Simulation summary

Within r2SCAN+D3(BJ), C5FeO5 [C2/c] (at 1 GPa) (remark: doubtful) is found to have a hole effective mass m<sub>h</sub>* harmonically averaged over directions of 5.704 mₑ.